ordered Ga₀.₂₅Al₀.₇₅Sb₀.₅As₀.₅ [No. 38] | SCAN | hole mass (harmonic mean over directions): 0.155 m_e
WRh₃ [No. 194], Ga_W, 8.33% Ga-doped | r²SCAN | density of states within about 0.4 eV of the Fermi level: 0.665 states/eV per atom
Hf2Ti2SnS10, Te substituting for S (next to 1 Sn and 2 Ti) in a sheet, 1 in 30 | WC | ionization energy: 6.1 eV
Fe₃Si₄(010) surface [No. 12], thickness t = 7.2 Å | MS1 (remark: doubtful: it includes the strain energy of another functional's geometry) | surface energy: 1.9 J/m²
Ni3AgSn2Bi [Cm] | HISS | density of states within about 0.2 eV of the Fermi level: 0.327 states/eV per atom
Sr₂Pt₂Sn [No. 2] | HSE | density of states within about 0.4 eV of the Fermi level: 0.391 states/eV per atom
Mn₂CoZn(110) surface [No. 216], thickness t = 4.0 Å | r²SCAN | magnetic moment: 2.4 μB per atom
TiVSn₂S₈ [No. 10] | r2SCAN+D3(BJ) | lattice constant a: 5.712 Å | lattice constant b: 7.022 Å | lattice constant c: 6.232 Å | density: 3.937 g/cm³ | mean distance to the nearest neighbour: 2.441 Å | β of the conventional cell: 90.73 °